{"formula": "zircon (ZrSiO4)", "case": "v_{Si}, total spin moment of 1 μB in the -3 charge state and 0 μB in the -4 charge state", "xc": "HISS", "remark": "one charge is never the lowest (negative U); from an extrapolated curve; such barriers missed their lab check, and real ones can be far lower", "classical hole trapping barrier from configuration-coordinate potential energy curves, defect charge -4 before capture [eV]": 0.51}
{"formula": "wurtzite AlN", "sg": "P63mc", "case": "B on Al's site next to interstitial H, net spin 1 μB at charge 0 and 0 μB at charge -1, in a metastable form at charge -1", "xc": "DD-r²SCAN", "remark": "one charge is never the lowest (negative U); such barriers missed their lab check, and real ones can be far lower", "classical electron trapping barrier from configuration-coordinate potential energy curves, defect charge 0 before capture [eV]": 0.00, "electron capture barrier from Marcus theory (initial charge state 0) [eV]": 0.01}
{"formula": "4H-silicon carbide", "case": "C_{Si}-v_{Si} complex, hk configuration on Si sites, total magnetic moment 2 μ_B for q = -2 and 1 μ_B for q = -3", "xc": "r²SCAN", "remark": "the spin is unsure; such barriers missed their lab check, and real ones can be far lower", "classical electron trapping barrier from configuration-coordinate potential energy curves, defect charge -2 before capture [eV]": 0.01, "electron capture barrier from Marcus theory (initial charge state -2) [eV]": 0.01}
{"formula": "beta-gallia", "case": "C_{O}-v_{O} complex, first O site 3-coordinate by Ga, mean 1.91 Å, second O site 4-coordinate by Ga, mean 2.01 Å, spin-only moments 1 μB (charge +1) and 0 μB (charge 0), charge 0 in a higher-lying local minimum", "xc": "DD-r²SCAN", "remark": "one charge is never the lowest (negative U); such barriers missed their lab check, and real ones can be far lower", "classical electron trapping barrier from configuration-coordinate potential energy curves, defect charge +1 before capture [eV]": 0.02, "electron capture barrier from Marcus theory (initial charge state +1) [eV]": 0.04}